DFT-PBEsol gives Ge6O (#162) a volume of 17 Å³/atom.

DFT-r2SCAN predicts that VCsCl3 (#194) (remark: doubtful: the run may have ended in a false, metastable or unconverged electronic or spin state) has a calculated band gap of 0.0 eV.

N12 gives Mg2Pb3S5 (#12) a hole mass (harmonic mean over directions) of 0.295 m_e.

CHGNet 0.3.0 (machine-learned potential) predicts that Ag4Au2PtNi (#6) ((001) plane strained biaxially by +3%, remaining dimensions unchanged) has an energy relative to the unstrained cell of 19.05 meV/atom and a mean in-plane stress, positive in tension of 5.181 GPa.

MACE-MPA-0 (machine-learned potential) predicts that Hf5Au3 (P4/mmm) has a formation energy of -0.4 eV/atom.

DFT-PBEsol gives Fe2HfO (#65) (spin spiral, turn angle 120°) a largest spin moment on one atom of 2.510 μB, an energy relative to the parallel start of 13.13 meV per Fe atom and a density of states within about 0.4 eV of the Fermi level of 0.700 states/eV per atom.

DFT (LDA) predicts that W2S3Se (#160) (5% unlike-species pairs, R3m ordering) (remark: doubtful: it includes the strain energy of another functional's geometry) has an energy relative to the R3m order with 20% unlike pairs of 0.160 meV/atom.

OFR2 predicts that In3AgAs2Te2 (#115) has a volume of 31 Å³/atom.

DFT (LDA) gives AgV7 (#229) a density of states within about 0.2 eV of the Fermi level of 1.267 states/eV per atom.

PBEsol+SOC gives MoNbSe4 (#6) a calculated band gap of 0.0 eV.

DFT-PBEsol gives Li2MgSiS4 (#40) a density of 2.014 g/cm³, a mean distance to the nearest neighbour of 2.185 Å, a lattice constant a of 7.293 Å, a lattice constant b of 7.762 Å and a lattice constant c of 11.33 Å.

MACE-MPA-0 (machine-learned potential) predicts that fcc NpH2 (under biaxial strain of +2.4% in the (001) plane) (remark: not the ground state) has an energy relative to the unstrained cell of 2.098 meV/atom and a mean in-plane stress, positive in tension of 1.281 GPa.

DFT (LDA) gives ZrSrSeO6 (#149) a hole mass (harmonic mean over directions) of 4.389 m_e.

revTPSS gives Zr4Sr4O11 (#38) (remark: doubtful: it includes the strain energy of another functional's geometry) a formation energy of -3.2 eV/atom.

PET-OMAD-S (machine-learned potential) predicts that MoSrBa2O6 (#225) has a volume of 16 Å³/atom.

DFT-PBEsol predicts that Pb4Mg3S3Se4 (#160) (remark: doubtful: the gap is so narrow that the bands may be inverted) has a hole mass (harmonic mean over directions) of 0.234 m_e.